DFT results

We ran DFT-HSE06 on a missing B atom complexed with a H interstitial in zinc-blende BAs (in its lowest form at each charge) (remark: it may have changed its form; not checked against measurements) and found that its change in defect formation energy at +2% biaxial strain in the (001) plane, most favorable orientation, charge state -1, Fermi level at the VBM is -364 meV. We ran DFT-HSE06 on B on C's site next to B on Si's site in 3C-SiC [F-43m] (in its lowest form at each charge) (remark: a charge isn't stable at this strain; not checked against measurements) and found that its change in defect formation energy at +2% biaxial strain in the (001) plane, most favorable orientation, charge state +1, Fermi level at the VBM is 79 meV. When a Cu substitutional in diamond cubic Si [Fd3̄m, cubic] (in its lowest form at each charge) is calculated with DFT-HSE06 (remark: the spin is unsure; a charge isn't stable at this strain), the change in defect formation energy at +2% biaxial strain in the (001) plane, most favorable orientation, charge state +1, Fermi level at the VBM is 10 meV. When Os on C's site in C [Fd-3m] (in its lowest form at each charge) is calculated with DFT-HSE06 (remark: a charge isn't stable at this strain), the change in defect formation energy at +2% biaxial strain in the (001) plane, most favorable orientation, charge state -1, Fermi level at the VBM is -1729 meV.